HSE run on InGaZnO₄ glass, cobalt replacing gallium (Co_Ga), mean over sites (remark: this method missed its lab check; a learned potential made the glass; only 3 of 6 sites gave a value; often inside a band) finished: vertical level position in the gap measured from E_V, charge change 0 to -1 = 3.09 eV, vertical CTL (0 → -1) depth from the CBM = -0.42 eV
HSE run on amorphous Zr2Al2O7, Mn on Zr's site, mean over sites (remark: this method missed its lab check; a learned potential made the glass; often inside a band) finished: vertical level position in the gap measured from E_V, charge change -1 to 0 = 0.18 eV, vertical CTL (-1 → 0) depth from the CBM = 5.04 eV
HSE run on Si₂N₂O glass, chlorine replacing oxygen (Cl_O), mean over sites (remark: this method missed its lab check in oxides; a learned potential made the glass; only 1 of 6 sites gave a value) finished: vertical level position in the gap measured from E_V, charge change +1 to 0 = 4.86 eV, vertical CTL (+1 → 0) depth from the CBM = 0.27 eV, vertical level position in the gap measured from E_V, charge change -1 to 0 = 0.69 eV, vertical CTL (-1 → 0) depth from the CBM = 3.93 eV
HSE run on SiO₂ glass, tin replacing silicon (Sn_Si), mean over sites (remark: this method missed its lab check; a learned potential made the glass; HSE06 spreads holes too much in silica) finished: vertical level position in the gap measured from E_V, charge change +1 to 0 = 1.77 eV, vertical CTL (+1 → 0) depth from the CBM = 5.72 eV, vertical level position in the gap measured from E_V, charge change 0 to -1 = 7.37 eV, vertical CTL (0 → -1) depth from the CBM = 0.12 eV, vertical level position in the gap measured from E_V, charge change -1 to 0 = 3.62 eV, vertical CTL (-1 → 0) depth from the CBM = 3.87 eV
HSE run on Hf₂Si₂N₂O₅ glass, interstitial copper (Cuᵢ), mean over sites (remark: this method missed its lab check in oxides; a learned potential made the glass) finished: vertical level position in the gap measured from E_V, charge change -1 to 0 = 1.46 eV, vertical CTL (-1 → 0) depth from the CBM = 2.93 eV
HSE run on AlN glass, molybdenum replacing aluminum (Mo_Al), mean over sites (remark: this method missed its lab check in oxides; a learned potential made the glass; often inside a band) finished: vertical level position in the gap measured from E_V, charge change +2 to +3 = -0.48 eV, vertical CTL (+2 → +3) depth from the CBM = 4.01 eV, vertical level position in the gap measured from E_V, charge change 0 to -1 = 3.44 eV, vertical CTL (0 → -1) depth from the CBM = 0.06 eV
HSE run on Al₂O₃ glass, strontium replacing aluminum (Sr_Al), mean over sites (remark: this method missed its lab check; a learned potential made the glass; only 1 of 6 sites gave a value) finished: vertical level position in the gap measured from E_V, charge change -1 to 0 = -0.11 eV, vertical CTL (-1 → 0) depth from the CBM = 5.39 eV
HSE run on amorphous ZrSiO4, electrons trapped by the film itself, mean over sites (remark: this method missed its lab check; a learned potential made the glass) finished: vertical level position in the gap measured from E_V, charge change -1 to 0 = 3.73 eV, vertical CTL (-1 → 0) depth from the CBM = 1.84 eV, vertical level position in the gap measured from E_V, charge change -2 to -1 = 3.93 eV, vertical CTL (-2 → -1) depth from the CBM = 1.64 eV
HSE run on La₂Hf₂O₇ glass, sulfur replacing oxygen (S_O), mean over sites (remark: this method missed its lab check; a learned potential made the glass; only 2 of 6 sites gave a value) finished: vertical level position in the gap measured from E_V, charge change +2 to +1 = 4.78 eV, vertical CTL (+2 → +1) depth from the CBM = 0.63 eV
HSE run on amorphous La2O3, P on O's site, mean over sites (remark: this method missed its lab check; a learned potential made the glass) finished: vertical level position in the gap measured from E_V, charge change 0 to +1 = 0.80 eV, vertical CTL (0 → +1) depth from the CBM = 4.01 eV, vertical level position in the gap measured from E_V, charge change 0 to -1 = 3.10 eV, vertical CTL (0 → -1) depth from the CBM = 1.72 eV, vertical level position in the gap measured from E_V, charge change -1 to 0 = 1.49 eV, vertical CTL (-1 → 0) depth from the CBM = 3.33 eV
HSE run on amorphous Y2O3, Cl on O's site, mean over sites (remark: this method missed its lab check; a learned potential made the glass; only 2 of 6 sites gave a value) finished: vertical level position in the gap measured from E_V, charge change 0 to +1 = 3.40 eV, vertical CTL (0 → +1) depth from the CBM = 1.86 eV
HSE run on amorphous Sc2O3, C on Sc's site, mean over sites (remark: this method missed its lab check; a learned potential made the glass; only 1 of 6 sites gave a value) finished: vertical level position in the gap measured from E_V, charge change 0 to -1 = 5.26 eV, vertical CTL (0 → -1) depth from the CBM = 0.41 eV
HSE run on Si₄N₂O₅ glass, bromine replacing oxygen (Br_O), mean over sites (remark: this method missed its lab check in oxides; a learned potential made the glass; HSE06 spreads holes too much in silica; only 1 of 6 sites gave a value) finished: vertical level position in the gap measured from E_V, charge change +1 to 0 = 4.86 eV, vertical CTL (+1 → 0) depth from the CBM = 0.20 eV
HSE run on LaAlO₃ glass, germanium replacing aluminum (Ge_Al), mean over sites (remark: this method missed its lab check; a learned potential made the glass) finished: vertical level position in the gap measured from E_V, charge change 0 to +1 = 1.78 eV, vertical CTL (0 → +1) depth from the CBM = 3.48 eV, vertical level position in the gap measured from E_V, charge change 0 to -1 = 4.95 eV, vertical CTL (0 → -1) depth from the CBM = 0.31 eV, vertical level position in the gap measured from E_V, charge change -1 to 0 = 0.92 eV, vertical CTL (-1 → 0) depth from the CBM = 4.34 eV
HSE run on amorphous HfO2, P on O's site, mean over sites (remark: this method missed its lab check; a learned potential made the glass) finished: vertical level position in the gap measured from E_V, charge change 0 to +1 = 2.45 eV, vertical CTL (0 → +1) depth from the CBM = 3.16 eV, vertical level position in the gap measured from E_V, charge change 0 to -1 = 4.68 eV, vertical CTL (0 → -1) depth from the CBM = 0.94 eV, vertical level position in the gap measured from E_V, charge change -1 to 0 = 1.67 eV, vertical CTL (-1 → 0) depth from the CBM = 3.95 eV
HSE run on ZrO₂ glass, interstitial oxygen (Oᵢ), mean over sites (remark: this method missed its lab check; a learned potential made the glass; only 3 of 6 sites gave a value; often inside a band) finished: vertical level position in the gap measured from E_V, charge change 0 to +1 = -0.07 eV, vertical CTL (0 → +1) depth from the CBM = 5.31 eV